Compound	Case	Method	Result
pre-reaction complex of the gas-phase protolysis MoI4 + (CH3)3CNH2 → Mo((CH3)3CNH)I3 + HI	triplet electronic state	ωB97X-D3(BJ)	Mo-I distance (bond that the reaction breaks) 2.58 Å; Mo-I Mayer bond order (bond that the reaction breaks) 1.18; H-N distance (bond that the reaction breaks) 1.02 Å; H-N Mayer bond order (bond that the reaction breaks) 0.94; Mo-N distance (bond that the reaction forms) 2.33 Å; Mo-N Mayer bond order (bond that the reaction forms) 0.38
transition state of the gas-phase ligand exchange MoO2I2 + Al(N(CH3)2)3 → MoO2(N(CH3)2)I + Al(N(CH3)2)2I	elementary reaction 1 of 2 in the spin-singlet route	ωB97X-D3(BJ)	Mo-I distance (bond that the reaction breaks) 2.67 Å; Mo-I Mayer bond order (bond that the reaction breaks) 1.06; Al-N distance (bond that the reaction breaks) 1.89 Å; Al-N Mayer bond order (bond that the reaction breaks) 0.71; Mo-N distance (bond that the reaction forms) 2.28 Å; Mo-N Mayer bond order (bond that the reaction forms) 0.49